Calculated properties

Task: estimate the rev-vdW-DF2//r2SCAN+rVV10 result for bis(N,N'-diisopropylacetamidinato)manganese adsorbed on a full inhibitor layer of (dimethylamino)trimethylsilane (bound by SiMe3(NMe2) + H* → SiC3H9* + C2H7N; 2.8 per nm²) on amorphous SiO2 with 4.1 OH per nm² (1.45 nm² cell) (remark: not checked against measurements; one patch of a glass that a learned potential made; the slab has a lower form).
Answer: non-dissociative adsorption energy (negative if bound) -0.76 eV

Task: estimate the r2SCAN+rVV10 result for the reaction C4H10N* → C4H9N + H* at a full inhibitor layer of butylamine (bound by BuNH2 → C4H10N* + ½ H2; 5.6 per nm²) on bare TiN(100) (1.78 nm² cell) (remark: this method missed its lab check on layers' densities and losses).
Answer: energy barrier 1.20 eV, energy change of reaction, with the products still adsorbed 1.16 eV, reaction energy ΔE, products fully separated 2.50 eV and by-product desorption energy 1.35 eV

Q: What does rev-vdW-DF2//r2SCAN+rVV10 give for the reaction Ru(C6H6)(chd) → Ru(chd)* + C6H6* (Ru(C6H6)(chd) = (benzene)(1,3-cyclohexadiene)ruthenium) at a full inhibitor layer of aniline (bound by aniline → C6H6N* + ½ H2; 1.9 per nm²) on clean ruthenium (0001) surface (1.57 nm² cell) (remark: not checked against measurements; a higher saddle may lie on the way; from a constrained structure, not a true saddle; the inhibitors move aside, over an unknown barrier; the top may be a constrained point on the way into the layer)?
A: The ΔETS (vs. separated reactants) is 0.16 eV and the ETS(inhibited) − ETS(uninhibited), each at its best site is 2.72 eV.

Q: What does transition-state theory on optB88-vdW//r2SCAN+rVV10 give for tris(cyclopentadienyl)lanthanum adsorbed on a full inhibitor layer of (dimethylamino)trimethylsilane (bound by SiMe3(NMe2) → SiC5H14N* + ½ H2; 2.0 per nm²), less one molecule per cell, on clean tungsten (110) surface (1.48 nm² cell) (remark: not checked against measurements; with estimated vibrations)?
A: The Ea(molecular desorption, 250 °C) in the Arrhenius rate law is 2.39 eV, the log10(k_des/s⁻¹) for molecular desorption at 150 °C is -8.9, the log10(k_des/s⁻¹) for molecular desorption at 250 °C is -3.4 and the log10(k_des/s⁻¹) for molecular desorption at 350 °C is 0.3.

Task: estimate the r2SCAN+rVV10 result for the reaction Cl* + Hf(MeCp)2Me(OMe) → Me* + Hf(MeCp)2Cl(OMe) (Hf(MeCp)2Me(OMe) = methoxo(methyl)bis(methylcyclopentadienyl)hafnium) on chlorinated m-HfO2(-111) (2.3 terminal Cl/nm², 6.9 bridging Cl/nm²) (1.31 nm² cell) (remark: this method missed its lab check on barriers; includes the strain of a crowded layer).
Answer: Ea from the adsorbed state 1.71 eV and ΔETS (vs. separated reactants) 0.95 eV

Task: estimate the transition-state theory on optB88-vdW//r2SCAN+rVV10 result for Mo(CO)6 adsorbed on Cu(100) with 0.5 ML Cl in fourfold hollows, c(2×2) (1.01 nm² cell, gas at 10 Pa) (remark: not checked against measurements).
Answer: log10(θ) at adsorption-desorption equilibrium for the intact molecule, 250 °C, reactions ignored -8.7

Task: estimate the rev-vdW-DF2//r2SCAN+rVV10 result for tetrakis(dimethylamido)hafnium adsorbed on a full inhibitor layer of butylphosphonic acid (bound by BuPO3H2 → PC4H10O3* + ½ H2; 4.8 per nm²), less one molecule per cell, on clean platinum (111) surface (1.67 nm² cell) (remark: not checked against measurements; the reference layer relaxed to a lower form).
Answer: non-dissociative adsorption energy (negative if bound) -1.19 eV

Q: What does optB88-vdW//r2SCAN+rVV10 give for tricarbonyl(trimethylenemethane)ruthenium adsorbed on Mo(110), with half a layer of O in threefold hollows (2×1) (1.12 nm² cell) (remark: not checked against measurements; a lower, reacted state exists)?
A: The non-dissociative adsorption energy (negative if bound) is -0.71 eV.